Computed values

We ran PW91 on a neutral Ga-on-In antisite (site 2 of 2) in In2GaAl2As5 (Cm) (30-atom cell) and found that its calculated max. energy gap near EF is 0.235 eV and its calculated HOMO-LUMO gap is 0.235 eV.

When the (11-20) surface of TaVC2 (R-3m) (4.6 Å film) is calculated with GGA-PBE, the mean nearest-neighbour distance is 2.079 angstrom, the film thickness (nucleus to nucleus) is 3.120 angstrom and the minimum interatomic distance is 1.987 angstrom.

When the (001) surface plane of rock-salt YO (12.1 Å thick) is calculated with GGA-PBE, the surface energy is 0.80 J m⁻².

When a sheet of Ge4S2SeTe (Pm) (1 layer) is calculated with HSE06@PBE, the calculated band gap is 1.54 eV.

When TaNb2WC2 (P3m1) is calculated with GGA-PBE, the near-Fermi-level density of states (DOS, window half-width ≈ 0.4 eV) is 0.371 states/eV per atom.

When a Sb substitutional on Se (site 1 of 2) in HfSeS (Cm) (doped with 11.1% antimony) is calculated with GGA-PBE (remark: doubtful), the total magnetization of the cell is 0.485 μB and the maximum local spin moment is 0.196 μB.

We ran GGA-PBE on the (100) surface plane of Ni2Mo2W (C2/m) (7.9 Å thick) and found that its near-Fermi-level density of states (DOS, window half-width ≈ 0.2 eV) is 0.963 states/eV per atom.

We ran r²SCAN on the (010) surface plane of MoNb (Cmmm) (9.1 Å thick) and found that its surface energy is 2.64 J m⁻².

We ran GGA-PBEsol on β-MoGe2 and found that its near-Fermi-level density of states (DOS, window half-width ≈ 0.2 eV) is 0.257 states/eV per atom and its Fermi velocity averaged over the Fermi surface is 3.884 10⁵ m/s.

When the (10-10) surface of wurtzite CdSe (P63mc) (18.6 Å film) is calculated with r²SCAN (remark: doubtful: it includes the strain energy of another functional's geometry), the surface energy is 0.33 J m⁻².

We ran DFT-LDA on the neutral In self-interstitial in In3ScO6 (R3) (30-site supercell, all Δμ = 0 relative to the elemental phases) (remark: doubtful: it includes the strain energy of another functional's geometry) and found that its formation energy E_f is 2.92 eV.

When the (11-20) surface plane of GaScO3 (R-3) (7.8 Å thick) is calculated with DFT-LDA, the calculated band gap is 2.91 eV.